Simulation summary

Ta-substituted orthorhombic Pca2_1 HfO2 (Ta on 12.5% of cation sites) compensated by vacancies on 3.12% of cation sites, stress-free, one quasi-random Hf27Ta4O64 cell, single domain, axis 1 the long one and 3 along the polarization as counted from fluorite by HSE06 (remark: not checked against measurements) → piezoelectric constant d33 -1.5 pm/V, piezoelectric constant d31 -6.1 pm/V, piezoelectric constant d32 -2.3 pm/V, piezoelectric constant d15 -3.9 pm/V, piezoelectric constant d24 3.8 pm/V, piezoelectric constant d33,f of a clamped film (along c) -3.69 pm/V
polar orthorhombic Hf0.5Zr0.5O2 (space group 29) with a cation-site Ce fraction of 25%, stress-free, one quasi-random Hf12Zr12Ce8O64 cell, single domain, axis 1 the long one and 3 along the polarization as counted from fluorite by LDA (remark: not checked against measurements; the polar phase is strongly distorted; functionals disagree widely) → piezoelectric constant d33 -2.4 pm/V, piezoelectric constant d33,f of a clamped film (along c) -1.62 pm/V
Ga/Y co-substituted wurtzite AlN with cation-site fractions of 16.7% Ga and 16.7% Y, stress-free, one quasi-random Al32Ga8Y8N48 cell, single domain by r2SCAN+rVV10 (remark: this method missed its lab check) → piezoelectric constant d33 8.6 pm/V, piezoelectric constant d31 -3.7 pm/V, piezoelectric constant d15 -4.4 pm/V, piezoelectric constant d33,f of a clamped film (along c) 5.67 pm/V
polar orthorhombic (Pca21) Hf0.5Zr0.5O2 with Cr on 12.5% of the cation sites and compensating vacancies on 3.12% of the O sites, stress-free, one quasi-random Hf14Zr14Cr4O62 cell, single domain, axis 1 the long one and 3 along the polarization as counted from fluorite by r2SCAN+rVV10 (remark: not checked against measurements) → piezoelectric constant d33 -5.1 pm/V, piezoelectric constant d31 -2.5 pm/V, piezoelectric constant d32 -1.3 pm/V, piezoelectric constant d15 -2.5 pm/V, piezoelectric constant d24 5.7 pm/V, piezoelectric constant d33,f of a clamped film (along c) -6.23 pm/V
wurtzite GaN with Si on 18.8% of the cation sites and compensating vacancies on 6.25% of the cation sites, stress-free, one quasi-random Ga36Si9N48 cell, single domain by LDA (remark: the same calculation in r2SCAN+rVV10 missed its lab check) → piezoelectric constant d33 3.1 pm/V, piezoelectric constant d31 -1.6 pm/V, piezoelectric constant d15 -3.4 pm/V, piezoelectric constant d33,f of a clamped film (along c) 2.30 pm/V
Lu/Ta co-substituted Pca2₁ ZrO2 (Lu on 3.12% of cation sites, Ta on 3.12% of cation sites), stress-free, one quasi-random Zr30LuTaO64 cell, single domain, axis 1 the long one and 3 along the polarization as counted from fluorite by PBEsol (remark: not checked against measurements) → piezoelectric constant d33 -2.5 pm/V, piezoelectric constant d31 -2.6 pm/V, piezoelectric constant d32 -2.9 pm/V, piezoelectric constant d15 -3.1 pm/V, piezoelectric constant d24 9.6 pm/V, piezoelectric constant d33,f of a clamped film (along c) -4.28 pm/V
polar orthorhombic (Pca21) ZrO2 with Y on 6.25% of the cation sites, Ge on 3.12% of the cation sites and compensating vacancies on 1.56% of the O sites, stress-free, one quasi-random Zr29Y2GeO63 cell, single domain, axis 1 the long one and 3 along the polarization as counted from fluorite by r2SCAN+rVV10 (remark: not checked against measurements; functionals disagree widely) → piezoelectric constant d33 -1.7 pm/V, piezoelectric constant d33,f of a clamped film (along c) -3.06 pm/V
polar orthorhombic (Pca21) ZrO2 with Ba on 6.25% of the cation sites and compensating vacancies on 3.12% of the O sites, stress-free, one quasi-random Zr30Ba2O62 cell, single domain, axis 1 the long one and 3 along the polarization as counted from fluorite by r2SCAN (remark: not checked against measurements) → piezoelectric constant d33 -2.2 pm/V, piezoelectric constant d31 -3.3 pm/V, piezoelectric constant d32 -6.0 pm/V, piezoelectric constant d15 -7.0 pm/V, piezoelectric constant d24 5.9 pm/V, piezoelectric constant d33,f of a clamped film (along c) -5.00 pm/V
wurtzite-structure Ga0.75Sc0.25N with 4.17% of its cation sites occupied by B, stress-free, one quasi-random Ga34Sc12B2N48 cell, single domain by r2SCAN+rVV10 (remark: this method missed its lab check) → piezoelectric constant d33 8.6 pm/V, piezoelectric constant d31 -3.5 pm/V, piezoelectric constant d15 -2.8 pm/V, piezoelectric constant d33,f of a clamped film (along c) 5.44 pm/V
polar orthorhombic (Pca21) ZrO2 with Gd on 3.12% of the cation sites and F on 1.56% of the anion sites, stress-free, one quasi-random Zr31GdO63F cell, single domain, axis 1 the long one and 3 along the polarization as counted from fluorite by LDA (remark: not checked against measurements) → piezoelectric constant d33 -3.5 pm/V, piezoelectric constant d31 -0.6 pm/V, piezoelectric constant d32 -2.9 pm/V, piezoelectric constant d15 -2.0 pm/V, piezoelectric constant d24 9.1 pm/V, piezoelectric constant d33,f of a clamped film (along c) -4.75 pm/V
polar Pca2₁ Hf0.25Zr0.75O2 containing Y on 12.5% of cation sites together with compensating O-site vacancies on 3.12% of O sites, stress-free, one quasi-random Zr21Hf7Y4O62 cell, single domain, axis 1 the long one and 3 along the polarization as counted from fluorite by PBEsol (remark: not checked against measurements; a more distorted form of the stress-free polar phase is lower) → piezoelectric constant d33 -2.1 pm/V, piezoelectric constant d31 2.8 pm/V, piezoelectric constant d32 -3.0 pm/V, piezoelectric constant d15 3.7 pm/V, piezoelectric constant d24 13.7 pm/V, piezoelectric constant d33,f of a clamped film (along c) -2.26 pm/V
wurtzite-structure GaN with 45.8% of its cation sites occupied by Sc, stress-free, one quasi-random Ga26Sc22N48 cell, single domain by HSE06 (remark: the same calculation in r2SCAN+rVV10 missed its lab check) → piezoelectric constant d33 21.2 pm/V, piezoelectric constant d31 -7.7 pm/V, piezoelectric constant d15 -2.5 pm/V, piezoelectric constant d33,f of a clamped film (along c) 10.88 pm/V
wurtzite ZnO with Na on 4.17% of the cation sites and compensating vacancies on 2.08% of the O sites, stress-free, one quasi-random Zn46Na2O47 cell, single domain by PBEsol (remark: the same calculation in r2SCAN+rVV10 missed its lab check) → piezoelectric constant d33 13.3 pm/V, piezoelectric constant d31 -6.5 pm/V, piezoelectric constant d15 -14.3 pm/V, piezoelectric constant d33,f of a clamped film (along c) 6.47 pm/V
wurtzite Al0.67Sc0.33N with Ti on 2.08% of the cation sites and C on 2.08% of the anion sites, stress-free, one quasi-random Al31Sc16TiCN47 cell, single domain by HSE06 (remark: the same calculation in r2SCAN+rVV10 missed its lab check) → piezoelectric constant d33 24.9 pm/V, piezoelectric constant d31 -8.8 pm/V, piezoelectric constant d15 -2.0 pm/V, piezoelectric constant d33,f of a clamped film (along c) 13.09 pm/V
polar orthorhombic ZrO2 (space group 29) with a cation-site Ti fraction of 18.8%, stress-free, one quasi-random Zr26Ti6O64 cell, single domain, axis 1 the long one and 3 along the polarization as counted from fluorite by PBEsol (remark: not checked against measurements; uncertain, as one strain is very soft; functionals disagree widely) → piezoelectric constant d33 -6.1 pm/V
polar Pca2₁ ZrO2 containing Sc on 18.8% of cation sites together with compensating O-site vacancies on 4.69% of O sites, stress-free, one quasi-random Zr26Sc6O61 cell, single domain, axis 1 the long one and 3 along the polarization as counted from fluorite by PBEsol (remark: not checked against measurements; a more distorted form of the stress-free polar phase is lower; functionals disagree widely) → piezoelectric constant d33 -0.6 pm/V, piezoelectric constant d33,f of a clamped film (along c) -0.45 pm/V